DFT results

Compound  Symmetry  Case  Functional  net magnetic moment of the simulation cell (spin only) [Bohr magnetons]  Largest on-site spin moment [Bohr magnetons]
Mg₂SiO₄  P3̄m1  F_O (site 1 of 2), 1 in 24  r2SCAN+D4  1  0.123
Li₂GaAlO₄  C2/m  V_Al[0], 32-atom cell  DFT (LDA)  3  0.350